Calculated properties

[RPBE//rev-vdW-DF2] N2H4* → NH2NH* + H* on Ru(0001) precovered with 2.9 PF3/nm², 1.02 nm² cell (remark: any barrier to entering the layer is left out): apparent activation barrier, referenced to the gas-phase reactant = 0.09 eV
[RPBE//rev-vdW-DF2] reaction Mo(CH2CHCH2)Cp(CO)2* → Mo(CH2CHCH2)Cp(CO)* + CO* on Mo(321): apparent activation barrier, referenced to the gas-phase reactant = -1.98 eV
[optB88-vdW//rev-vdW-DF2] SiHCl3* → SiHCl2* + Cl* on Co-precovered Co/Si-terminated CoSi(100) (20.5 Co/nm²), 1.17 nm² cell (remark: the same calculation in rev-vdW-DF2 missed its lab check on clean surfaces' barriers; further bonds break past the saddle): apparent activation barrier, referenced to the gas-phase reactant = -0.48 eV
[optB88-vdW//rev-vdW-DF2] reaction Rh(acac)(cod)* → Rh(cyclo[CH2CH2CHCHCH2CHCHCH])(acac)* + H* on Rh(111) precovered with 5.1 O per nm², 1.57 nm² cell, acac: acetylacetonate, cod: 1,5-cyclooctadiene (remark: the same calculation in rev-vdW-DF2 missed its lab check on clean surfaces' barriers; any barrier to entering the layer is left out): apparent activation barrier, referenced to the gas-phase reactant = -0.90 eV
[r2SCAN+rVV10//rev-vdW-DF2] the reaction Ir(EtCp)(chd)* → Ir(EtCp)* + chd* on Ir(211) precovered with 7.7 CO per nm², 1.82 nm² cell, chd: 1,3-cyclohexadiene (remark: the same calculation in rev-vdW-DF2 missed its lab check on clean surfaces' barriers; the barrier may be far too high, as the path may not begin at the reactant's lowest pose; the saddle has no imaginary mode on a rigid slab): apparent activation barrier, referenced to the gas-phase reactant = -1.45 eV